CaMgLaGa [F-43m]; hybrid DFT (HSE06) (remark: doubtful: it includes the strain energy of another functional's geometry); E_form -0.36 eV/atom
AuAsS₂ [Cm], lattice fixed to that of AuPS₂; rev-vdW-DF2; theoretical band gap 0.00 eV
SrSnF6 [Fm-3m]; r2SCAN+SOC; E_form -3.32 eV/atom
Hf4CN2 [I4/mmm]; r2SCAN+SOC; D(E) averaged from about 0.2 eV below to about 0.2 eV above EF 0.446 states/eV per atom